DFT results

NbTaAl<sub>6</sub> (#65), copper dopant on an aluminum site (site 2 of 3), 1 in 24 by PBEsol → density of states within about 0.4 eV of the Fermi level 0.250 states/eV per atom
YAgGe (#157), gallium dopant on a germanium site (next to 3 Ag and 6 Y), 1 in 9 by r2SCAN → density of states within about 0.4 eV of the Fermi level 0.202 states/eV per atom
TaWMoN<sub>3</sub> (#156) by PBE → density of states within about 0.4 eV of the Fermi level 0.492 states/eV per atom
ZrTiSi<sub>2</sub> (#31), under -3% of biaxial strain in the (001) plane (on the ordered crystal's own axes) by PBEsol → density of states within about 0.4 eV of the Fermi level 0.365 states/eV per atom
Ta<sub>2</sub>Nb<sub>4</sub>CN<sub>2</sub> (#5) by PBE → density of states within about 0.4 eV of the Fermi level 0.354 states/eV per atom
L12 MnPt<sub>3</sub>, copper dopant on a manganese site, 1 in 8 by PBE → density of states within about 0.4 eV of the Fermi level 0.860 states/eV per atom, spin polarisation near the Fermi level 24.64 %, net spin moment of the cell 29.26 μB, largest spin moment on one atom 3.783 μB
WSiC<sub>2</sub> (#156) by MS2 → density of states within about 0.4 eV of the Fermi level 0.290 states/eV per atom
MnWCoNi (#69) by PBEsol → density of states within about 0.4 eV of the Fermi level 1.105 states/eV per atom
La<sub>2</sub>Pt<sub>3</sub>AuSi<sub>4</sub> (#5), germanium dopant on a silicon site (site 1 of 2), 1 in 12 by PBEsol → density of states within about 0.4 eV of the Fermi level 0.412 states/eV per atom
HfZrTiN3 (P3m1) by r2SCAN → density of states within about 0.4 eV of the Fermi level 0.338 states/eV per atom
TiNbS<sub>4</sub> (#65) by PBEsol → density of states within about 0.4 eV of the Fermi level 0.449 states/eV per atom
TiIrSi<sub>2</sub> (#11), neutral missing iridium atom, 32-atom cell by TPSS → density of states within about 0.4 eV of the Fermi level 0.505 states/eV per atom